- monoclinic Na4CuCl5 (space group C2/m): DD-r2SCANH with spin-orbit coupling computed electronic band gap 6.98 eV
- triclinic BaBi6O4(PO4)4 (space group P-1): HSE06 computed electronic band gap 4.88 eV
- orthorhombic LiZn2BS4 (space group Pmc21): an optimally tuned hybrid with spin-orbit coupling computed electronic band gap 5.02 eV
- triclinic ordered MoSn15Ge7.5Si7.5Sb (space group P1): HSE06 computed electronic band gap 0.40 eV
- hexagonal Mn7Ge4 (space group P63/mmc): r²SCAN computed electronic band gap 0.00 eV
- rhombohedral Fe2Co4NiAl3 (space group R-3m): r²SCAN computed electronic band gap 0.00 eV
- Tl23Cd(P2O7)6 (space group R3): HSE06 computed electronic band gap 1.72 eV
- tetragonal ordered ZnSn0.5Si0.5As2 (space group I-4): HSE06 computed electronic band gap 1.37 eV
- tetragonal CsSnI3 (space group P4/mbm): HSE06 computed electronic band gap 0.71 eV
- orthorhombic KBa2CuB12Se2 (space group C2221): r²SCAN computed electronic band gap 0.34 eV
- hexagonal CsSc2Zr2N5 (space group P63/mmc): r²SCAN computed electronic band gap 1.12 eV
- trigonal K3SbO (space group P3m1): G0W0 with spin-orbit coupling computed electronic band gap 1.78 eV
- hexagonal BSe (space group P63/mmc): HSE06 computed electronic band gap 3.28 eV
- rhombohedral ordered In0.5Ga0.5F3 (space group R-3): DD-r2SCANH with spin-orbit coupling computed electronic band gap 10.50 eV
- rhombohedral CaPt4P6 (space group R-3): HSE06 computed electronic band gap 1.09 eV
- PbGe12Si11O48 (space group C2): r²SCAN computed electronic band gap 3.38 eV